Computed values

Calculations on trigonal Fe1 Mn1 Ni1 (P3m1, no. 156) with DFT-LDA yield a DOS near EF (about ±0.2 eV) of 1.332 states/eV per atom and a ⟨vF⟩ of 2.751 10⁵ m/s.